Calculated properties

Compound	Symmetry	System	Functional	Remark	Result
BaP10	Cmc21	Si on P's site, site 4a at 0 0.41 0.22, in the growth that favours it most	r2SCAN with HSE06 band edges	-	defect formation energy with EF halfway between the VBM and CBM 1.26 eV
Zn4(P2S6)3	C2/m	nitrogen at the sulfur position, site 4i at 0.4 0 0.12, in the growth that favours it most	r2SCAN+rVV10 with HSE06 band edges	-	defect formation energy at the valence band maximum (q = +2) 1.25 eV; defect formation energy at the valence band maximum (q = +1) 1.03 eV; defect formation energy at the valence band maximum (q = 0) 2.11 eV; defect formation energy at the valence band maximum (q = -1) 2.78 eV
Zn3BeS4	I-42m	Er on Zn's site, site 2a at 0 0 0	r2SCAN with HSE06 band edges	4f levels left out	ε(0/1+) − Ev 3.35 eV; Ec − ε(0/1+) 0.65 eV
clinopyroxene ZnSiO3	C2/c	(110) surface, terminated by O (out of SiO2), with SiO (out of SiO2) and O beneath	r2SCAN	-	surface energy 1.15 J/m^2